First-principles data

ordered In0.1Ga0.1Al0.8As0.8Sb0.2 (#5) | r2SCAN meta-GGA | volume: 24.6 Å³ per atom
CoIrTa (#194), Nb incorporated on the Ta sublattice (Nb_Ta), 8.33% Nb substitution | r2SCAN meta-GGA | DOS within ~0.4 eV of E_F: 0.642 states/eV per atom